## Ti3ZnN2 (P63/mmc)
PET-MAD-S 1.6 (machine-learned potential) results
atomic volume: 11.7 Å3/atom